Computed values

Compound & Space group & System & Theory & Average volume per atom [Å^3/atom] \\
\hline
ordered Ba0.25Sr0.75HN & Imm2 & - & DFT (LDA) & 14.9 \\
laitakarite (Bi4Se2S) & - & under 1.5 GPa pressure & rVV10 & 29.9 \\